Calculated properties

| Crystal | Case | Functional | Remark | Mole fraction (at the temperature where the vapor pressure is 1 Torr) |
|---|---|---|---|---|
| gaseous CeC16H36O4 in the saturated vapor over solid Ce2(OtBu)8 | crystalline molecular solid, P21/c symmetry, primitive-cell Z = 2 | r2SCAN-D4//rev-vdW-DF2 | the same calculation in rev-vdW-DF2 missed its lab check on differences between like compounds; melting and decomposition are ignored; this method overstates metal-organics' vapor pressures, on average over tenfold; a very soft mode may overstate the entropy and pressure | 1 |
| gaseous In2(C5H10N)2(Me)4 in the saturated vapor over solid In2(C5H10N)2(Me)4 (C5H10N has SMILES [NH-]C1CCCC1) | molecular crystal, space group P21, hypothetical packing copied from the Al analogue | PBE0-D4//rev-vdW-DF2 | the same calculation in rev-vdW-DF2 missed its lab check on differences between like compounds; melting and decomposition are ignored; this method overstates metal-organics' vapor pressures, on average over tenfold; the real compound may be bridged, and far less volatile | 1 |
| gaseous NbC13H31O5 in the saturated vapor over solid Nb2(OiPr)8(OMe)2 | molecular crystal, P-1, Z = 1 per primitive cell, hypothetical packing taken from the Ta analogue | PBE0-D4//rev-vdW-DF2 | the same calculation in rev-vdW-DF2 missed its lab check on differences between like compounds; melting and decomposition are ignored; this method overstates metal-organics' vapor pressures, on average over tenfold; a very soft mode may overstate the entropy and pressure | 0.91 |
| gaseous Ga2(C5H4N)2(Me)4 in the saturated vapor over solid Ga2(C5H4N)2(Me)4 (C5H4N has SMILES [c-]1ccccn1) | molecular crystal, SG C2/c, 4 f.u./primitive cell, disordered structure treated as ordered | r2SCAN-D4//rev-vdW-DF2 | the same calculation in rev-vdW-DF2 missed its lab check on differences between like compounds; melting and decomposition are ignored; this method overstates metal-organics' vapor pressures, on average over tenfold | 1 |
| gaseous InC6H13O3 in the saturated vapor over solid In2(C4H7O3)2(Me)4 (C4H7O3 has SMILES COC(=O)C(C)[O-]) | molecular crystal, space group P21 | rev-vdW-DF2 | this method missed its lab check on differences between like compounds; melting and decomposition are ignored; this method overstates metal-organics' vapor pressures, on average over tenfold; this functional's sublimation energies depend on the pseudopotentials | 0.00044 |